According to DFT (PBEsol), Li3Cd [Fm-3m] (+1.5% uniaxial strain along [111], other dimensions held) has an energy relative to the unstrained cell of 0.313 meV/atom and a uniaxial stress, positive in tension of 0.651 GPa. According to PET-OMat-S (machine-learned potential), tetragonal BaO<sub>6</sub>SrW<sub>2</sub> [P4/mmm] (remark: without LO-TO splitting) has a top optical phonon of 582 cm⁻¹. According to DFT (PBE), rhombohedral C<sub>3</sub>Hf<sub>4</sub>N [R-3m] (-0.5% (0001) biaxial strain) has a density of states within about 0.2 eV of the Fermi level of 0.153 states/eV per atom, an energy relative to the unstrained cell of 1.116 meV/atom and a mean in-plane stress, positive in tension of -2.811 GPa. At the SevenNet-0 (machine-learned potential) level, Fe3Co3Pb2C2 [Pmmm] (remark: without LO-TO splitting) shows a top optical phonon of 469 cm⁻¹.